* trigonal Tl2CuInCl6 in P-3m1, trigonal: MACE-MPA-0 (machine-learned potential) energy of formation -1.0 eV/atom
* monoclinic InGa3O6 in Cm, monoclinic, biaxially strained by +2% in the (010) plane: GFN1-xTB (tight binding) volume 12 Å³/atom
* tetragonal ZrTiN2 in P4/mmm, tetragonal: PET-OMat-S (machine-learned potential) shear modulus (Hill average) 134.7 GPa, Young's modulus (Hill average) 343.5 GPa, elastic constant C11 425.9 GPa, elastic constant C12 202.5 GPa, elastic constant C13 133.1 GPa, elastic constant C33 503.6 GPa
* trigonal W4Se5Te3 in P3m1, trigonal: PBE+D3(BJ) energy of formation -0.3 eV/atom
* ZnCr2O4 in Fd-3m, +2.4% biaxial strain in the (001) plane: GGA-PBE (remark: not the ground state; doubtful: it includes the strain energy of another functional's geometry) energy relative to the unstrained cell -0.836 meV/atom
* Ca3VO4 in Pm-3m: CHGNet 0.3.0 (machine-learned potential) bulk modulus 121 GPa
* cubic CdCu3O4 in Pm-3m, cubic: GGA-PBE density of states within about 0.2 eV of the Fermi level 0.708 states/eV per atom
* cubic TaCo2 in Fd-3m, cubic: GGA-PBEsol density of states within about 0.2 eV of the Fermi level 1.426 states/eV per atom, spin polarisation near the Fermi level -13.70 %, largest spin moment on one atom 0.267 μB